Calculated properties

Crystal, Case, Method, Remark, E(parent bulk) − E(monoclinic P21/c bulk) [meV per cation], Vacuum level on the side the polarization points toward minus that on the opposite side [eV]
unsupported 8-cation-layer (011) slab cleaved from ferroelectric o-HfO2 (Pca21), "polar direction c, 3 O → 2 N exchanges at a density of 1 per 37 Å² on each side", r2SCAN+rVV10, not checked against measurements, 44.8, -1.16